Computed values

TiMo2 (space group #65); PBEsol; polycrystalline longitudinal sound velocity 5.712 km s⁻¹; polycrystalline transverse sound velocity 2.461 km s⁻¹; θ_D^el 333.7 K
La2PdPtIn2Ga4 (space group #21); PBEsol; polycrystalline longitudinal sound velocity 4.159 km s⁻¹; polycrystalline transverse sound velocity 2.201 km s⁻¹; θ_D^el 268.1 K
RuFeO3 (space group #38); PBEsol (remark: not the ground state); polycrystalline longitudinal sound velocity 5.683 km s⁻¹; polycrystalline transverse sound velocity 2.595 km s⁻¹; θ_D^el 386.0 K
MgZn3S2Te2 (space group #5); PBEsol; polycrystalline longitudinal sound velocity 4.375 km s⁻¹; polycrystalline transverse sound velocity 2.253 km s⁻¹; θ_D^el 259.8 K
CoNi3Ag2 (space group #10); PBEsol; polycrystalline longitudinal sound velocity 5.061 km s⁻¹; polycrystalline transverse sound velocity 2.468 km s⁻¹; θ_D^el 355.4 K
MoFe2Rh (space group #139); PBEsol; polycrystalline longitudinal sound velocity 5.544 km s⁻¹; polycrystalline transverse sound velocity 3.598 km s⁻¹; θ_D^el 510.3 K
Ca3SnGe2Te6 (space group #1); PBEsol; polycrystalline longitudinal sound velocity 3.435 km s⁻¹; polycrystalline transverse sound velocity 1.941 km s⁻¹; θ_D^el 206.7 K
MgZnSi2SbP3 (space group #1); PBEsol; polycrystalline longitudinal sound velocity 5.865 km s⁻¹; polycrystalline transverse sound velocity 3.213 km s⁻¹; θ_D^el 383.2 K
MgIrZn (space group #38); PBEsol; polycrystalline longitudinal sound velocity 4.615 km s⁻¹; polycrystalline transverse sound velocity 2.467 km s⁻¹; θ_D^el 336.6 K
BaSrCrTaO6 (space group #216); Hartree-Fock (remark: not the ground state); polycrystalline longitudinal sound velocity 7.055 km s⁻¹; polycrystalline transverse sound velocity 4.199 km s⁻¹; θ_D^el 587.9 K
Ca4Cu (space group Pm-3m); MACE-MPA-0 (machine-learned potential); polycrystalline longitudinal sound velocity 4.289 km s⁻¹; polycrystalline transverse sound velocity 2.402 km s⁻¹; θ_D^el 238.7 K
MgZn2C3N6 (space group #12); PBEsol; polycrystalline longitudinal sound velocity 6.576 km s⁻¹; polycrystalline transverse sound velocity 2.885 km s⁻¹; θ_D^el 441.5 K
VRuFe4 (space group #216); MACE-MPA-0 (machine-learned potential); polycrystalline longitudinal sound velocity 5.864 km s⁻¹; polycrystalline transverse sound velocity 3.291 km s⁻¹; θ_D^el 475.1 K
TaPt (space group R-3m); PBEsol; polycrystalline longitudinal sound velocity 4.481 km s⁻¹; polycrystalline transverse sound velocity 2.287 km s⁻¹; θ_D^el 302.0 K
ZrTiO2 (space group #150); PBEsol; polycrystalline longitudinal sound velocity 7.942 km s⁻¹; polycrystalline transverse sound velocity 4.525 km s⁻¹; θ_D^el 665.0 K
Mo3In (space group Pm-3n); PET-OMAD-S (machine-learned potential); polycrystalline longitudinal sound velocity 5.915 km s⁻¹; polycrystalline transverse sound velocity 3.158 km s⁻¹; θ_D^el 415.6 K
La2Al2Se3S (space group #8); BEEF-vdW; polycrystalline longitudinal sound velocity 4.543 km s⁻¹; polycrystalline transverse sound velocity 2.642 km s⁻¹; θ_D^el 298.9 K
Ta2NbV3 (space group #166); HSE06; polycrystalline longitudinal sound velocity 5.131 km s⁻¹; polycrystalline transverse sound velocity 2.164 km s⁻¹; θ_D^el 291.3 K
Zn3CdSSe2Te (space group #1); PBEsol; polycrystalline longitudinal sound velocity 4.139 km s⁻¹; polycrystalline transverse sound velocity 2.122 km s⁻¹; θ_D^el 244.8 K
AgInGeTeS3 (space group #1); r²SCAN; polycrystalline longitudinal sound velocity 3.350 km s⁻¹; polycrystalline transverse sound velocity 1.744 km s⁻¹; θ_D^el 193.1 K
TiMnRhPb (space group #216); MACE-MPA-0 (machine-learned potential); polycrystalline longitudinal sound velocity 4.032 km s⁻¹; polycrystalline transverse sound velocity 1.859 km s⁻¹; θ_D^el 244.6 K
CdYAuGa (space group #216); HSE06; polycrystalline longitudinal sound velocity 3.483 km s⁻¹; polycrystalline transverse sound velocity 1.639 km s⁻¹; θ_D^el 200.1 K
SnSi7Ge2 (space group Cm); PET-OMAD-S (machine-learned potential); polycrystalline longitudinal sound velocity 6.135 km s⁻¹; polycrystalline transverse sound velocity 3.464 km s⁻¹; θ_D^el 411.3 K
FeWF6 (space group Fm-3m); PET-OMat-S (machine-learned potential); polycrystalline longitudinal sound velocity 4.907 km s⁻¹; polycrystalline transverse sound velocity 2.241 km s⁻¹; θ_D^el 290.5 K